Calculated properties

Cl1 I2 P3 Zn6, two-dimensional crystal | PET-OMat-S+D3(BJ) (machine-learned potential) (remark: doubtful: the cell and its end members may not have kept one structure) | energy of mixing from Zn2PI and Zn2PCl as such sheets -7.308 meV/atom
face-centered cubic Ti(110), 12.9 Å film | GGA-PBE | density of states within about 0.2 eV of the Fermi level 1.567 states/eV per atom
θ-TaN in P-6m2 | SCAN | density of states within about 0.4 eV of the Fermi level 0.043 states/eV per atom
CsNaF2 in R-3m, (11-20) surface, 5.7 Å film | GGA-PBEsol (remark: doubtful: the pseudopotential, basis or grid may have caused an error) | calculated band gap 4.51 eV
Mn1 O1 Te1 Zn1(112̄0) in No. 156, 3.9 Å film | LDA+U | net moment 1.25 μB/atom
D03 Cu₃Al, neutral Al monovacancy, 32-atom cell | GGA-PBE | density of states within about 0.4 eV of the Fermi level 0.281 states/eV per atom
InTe in P63/mmc, sheet, 1 layer | PBE+D2 | ionization energy 5.47 eV
2H-WSe2 in P63/mmc, neutral Se vacancy, 24-atom cell | r²SCAN | calculated widest gap near the Fermi level 0.682 eV | calculated gap between filled and empty levels 0.682 eV; vs measured: undoped WSe2 (P63/mmc): band gap 1.16 eV (single crystal, indirect, photocurrent spectroscopy)
rock-salt NaCl in Fm-3m | HSE06@PBE | calculated band gap 6.49 eV; vs measured: band gap 8.81 eV
Ga1 In2 Se3 in No. 1, two-dimensional crystal, 2 layers | r²SCAN+D3(BJ) | calculated smallest direct gap 1.680 eV
tetragonal BaO₂(001) in No. 139, 3.4 Å film | GGA-PBEsol | surface energy 0.32 J/m2
Al1 In2 N4 Sc1 in No. 10 | PET-OMat-S+D3(BJ) (machine-learned potential) | shear modulus (Hill average) 111.7 GPa | Young's modulus (Hill average) 282.1 GPa | highest zone-centre vibration of the computed cell 634.5 cm⁻¹ | Poisson's ratio (Hill average) 0.263 | longitudinal speed of sound in a polycrystal 7.259 km/s | transverse speed of sound in a polycrystal 4.114 km/s